| formula | symmetry | system | functional | electron affinity [eV] |
|---|---|---|---|---|
| BaMg2Zn2Ge2 | R-3m | (11-20) surface, 4.5 Å film | GGA-PBEsol | 3.26 |